Calculated properties

PET-OMat-S (machine-learned potential) predicts that InAuFeZr (space group P4mm, tetragonal) has a volume of 18.7 Å³ per atom.
r²SCAN predicts that Cd2HgSeTe2 (space group P3m1) (+1.5% biaxial strain in the (0001) plane) has a strain normal to the (0001) plane of -1.261 %.
PBE predicts that titanium (space group Im-3m, cubic) (10 GPa) has a lattice constant a of 3.167 Å, a density of 5.003 g/cm³, a mean distance to the nearest neighbour of 2.743 Å, a shortest distance from Ti to its first shell of neighbours of 2.743 Å, a longest distance from Ti to its first shell of neighbours of 2.743 Å and a change in volume of -7.849 %. When Ti (beta, bcc (W type), Im-3m) at ambient pressure is measured, a = 3.307 Å (above 900 C). When Ti (β, bcc, Im-3m) at ambient pressure is measured, the density is 4.32 g/cm³ (high-temperature phase, actual measurement temperature unclear).
r²SCAN gives HfPbLa2O6 (space group R-3, rhombohedral) (8 GPa) a mean electron mass of 1.29 electron masses.
RPBE gives Hg2CdS3 (space group Imm2, orthorhombic) an energy of formation of -0.55 eV per atom.
PET-OMat-S (machine-learned potential) predicts that Si4Ge3Sn (space group Pm) has a volume of 23.3 Å³ per atom.
r²SCAN predicts that barium nickel tungstate (space group Fm-3m, cubic) has a Poisson's ratio (Hill average) of 0.290, a longitudinal speed of sound in a polycrystal of 5.566 km/s, a transverse speed of sound in a polycrystal of 3.029 km/s and an elastic Debye temperature of 425.9 K.
PBE+D3(BJ) predicts that WSTe (space group R3m, rhombohedral) has a bulk modulus of 61 GPa.
PBE gives RbLiS2 (space group P3m1) a hole mass (harmonic mean over directions) of 1.048 m_e.
GW (G0W0@PBE) gives lime (calcium oxide) a computed band gap of 5.85 eV. Experimentally, it has a band gap of 7.09 eV (rock-salt).
PBE predicts that MgCuLa2 (space group P4/mmm, tetragonal) has an energy of formation of -0.12 eV per atom.
HSE06@PBE predicts that MoW3S3Se5 (space group P3m1, trigonal) has a computed band gap of 0.83 eV.
PBEsol predicts that ZnSiN2 (space group R3m) (-2.25% uniaxial strain along [11-20]) has an energy relative to the unstrained cell of 4.534 meV/atom and a uniaxial stress, positive in tension of -6.151 GPa.
PBE gives WMoGe2Si2 (space group Amm2) (-0.5% biaxial strain in the (001) plane) a longest distance from Mo to its first shell of neighbours of 2.754 Å and a strain normal to the (001) plane of 0.218 %.
PET-OMat-S (machine-learned potential) gives CoNiAl2 (space group Cmmm) (+1% biaxial strain in the (001) plane) a volume of 11.9 Å³ per atom.
PBE predicts that GaZnMn6C2 (space group P4/mmm, tetragonal) has a density of states within about 0.2 eV of the Fermi level of 0.807 states/eV per atom, a spin polarisation near the Fermi level of -42.65 % and a largest spin moment on one atom of 2.196 μB.
PBE predicts that an atomically thin sheet of Bi3SbS3Te3 (+1% in-plane biaxial strain) (remark: doubtful) has a hole mass (harmonic mean over directions) of 1.259 m_e.
GFN1-xTB (tight binding) gives V6CN5 (space group P2/m, monoclinic) ((001) in-plane biaxial strain of -1%) a volume of 8.3 Å³ per atom.
PBE predicts that In2NAs (space group P3m1, trigonal) ((10-10)-plane biaxial strain: -1.5%, cell clamped out of plane) has a density of states within about 0.2 eV of the Fermi level of 0.184 states/eV per atom.
r²SCAN gives MnNa4N2S (space group P4/mmm, tetragonal) (4.5 GPa) a change in volume of -6.408 %.
PBE predicts that Ni2Co3Fe5 (space group Cmmm, orthorhombic) has a net moment of 2.01 μB per atom.
mBJ gives Co2MgO3 (space group P3m1, trigonal) (remark: doubtful) a hole mass (harmonic mean over directions) of 1.393 m_e.
r²SCAN gives TlMnAg2F7 (space group Imma, orthorhombic) a largest spin moment on one atom of 4.480 μB.
r²SCAN predicts that NiNb7Si8 (space group Pm, monoclinic) has a density of 6.477 g/cm³, a mean distance to the nearest neighbour of 2.468 Å, a lattice constant a of 6.447 Å, a lattice constant b of 3.703 Å, a lattice constant c of 10.03 Å and a β of the conventional cell of 91.33 °.